DFT results

formula & space group & theory & result \\
\hline
Ta5Ru6Zn & Cmmm & r2SCAN & ε2 at 3 eV excluding the intraband (Drude) term 29; ε2 at 5 eV excluding the intraband (Drude) term 16 \\
Nb2WCr & P4/mmm & r2SCAN & ε2 at 3 eV excluding the intraband (Drude) term 23; ε2 at 5 eV excluding the intraband (Drude) term 16 \\
Pt2CuSi4 & R-3m & r2SCAN & ε2 at 0.5 eV excluding the intraband (Drude) term 60; ε2 at 0.75 eV excluding the intraband (Drude) term 29; ε2 at 1 eV excluding the intraband (Drude) term 21; ε2 at 1.25 eV excluding the intraband (Drude) term 17; ε2 at 1.5 eV excluding the intraband (Drude) term 18; ε2 at 2 eV excluding the intraband (Drude) term 17 \\
CaGa4 & C2/m & r2SCAN & ε2 at 0.5 eV excluding the intraband (Drude) term 93; ε2 at 0.75 eV excluding the intraband (Drude) term 69; ε2 at 1 eV excluding the intraband (Drude) term 35; ε2 at 1.25 eV excluding the intraband (Drude) term 28; ε2 at 1.5 eV excluding the intraband (Drude) term 30; ε2 at 2 eV excluding the intraband (Drude) term 29 \\
TiAgAl6 & P-6m2 & r2SCAN & ε2 at 0.5 eV excluding the intraband (Drude) term 88; ε2 at 0.75 eV excluding the intraband (Drude) term 53; ε2 at 1 eV excluding the intraband (Drude) term 37; ε2 at 1.25 eV excluding the intraband (Drude) term 59; ε2 at 1.5 eV excluding the intraband (Drude) term 48; ε2 at 2 eV excluding the intraband (Drude) term 35 \\
MgHg2 & I4/mmm & r2SCAN & ε2 at 3 eV excluding the intraband (Drude) term 8.1; ε2 at 5 eV excluding the intraband (Drude) term 1.5 \\
LaGaSi2 & P-3m1 & r2SCAN & ε2 at 3 eV excluding the intraband (Drude) term 20; ε2 at 5 eV excluding the intraband (Drude) term 7.8 \\
La2Rh3Ge & R-3m & r2SCAN & ε2 at 0.5 eV excluding the intraband (Drude) term 39; ε2 at 0.75 eV excluding the intraband (Drude) term 35; ε2 at 1 eV excluding the intraband (Drude) term 37; ε2 at 1.25 eV excluding the intraband (Drude) term 31; ε2 at 1.5 eV excluding the intraband (Drude) term 28; ε2 at 2 eV excluding the intraband (Drude) term 21 \\
V4Zn & I4/mmm & r2SCAN & ε2 at 3 eV excluding the intraband (Drude) term 21; ε2 at 5 eV excluding the intraband (Drude) term 7.3 \\
Zr3Tc2Al & P4/mmm & r2SCAN & ε2 at 3 eV excluding the intraband (Drude) term 27; ε2 at 5 eV excluding the intraband (Drude) term 12 \\
TaMn4Al & F-43m & r2SCAN & ε2 at 3 eV excluding the intraband (Drude) term 18; ε2 at 5 eV excluding the intraband (Drude) term 9.4 \\
Dy4Ni13C4 & Cmmm & r2SCAN & ε2 at 3 eV excluding the intraband (Drude) term 12; ε2 at 5 eV excluding the intraband (Drude) term 7.4 \\